We ran DFT-r2SCAN on molybdenum-doped In2O3 (Ia-3) containing 4.8×10²⁰ cm⁻³ of substitutional Mo_In (1.56% of that sublattice) (periodic array of neutral dopants, site beside 6 O, at the undoped r2SCAN lattice, a competing form, moved to the site beside 6 O, site symmetry 2) (remark: not checked against measurements) and found that its energy difference from the preferred form (site symmetry -3) is 0.04 eV, its mean nearest-neighbour distance of molybdenum is 2.066 Å, its d_min(Mo–NN) is 2.013 Å, its longest bond length around Mo is 2.170 Å, its magnitude of the Mo off-centring from the lattice site is 0.03 Å and its total magnetization per dopant atom is 2.04 μ_B.